Calculated properties

1. Ta2Co2Al (P4/mbm): TASK electronic DOS in a window of about ±0.4 eV centered on the Fermi energy 0.527 states/eV per atom